DFT results

Within HISS, the (010) face of ordered Mg₀.₅Zn₀.₅Te [Pna2₁, No. 33] (8.9 Å thick film) is found to have a calculated band gap of 3.58 eV.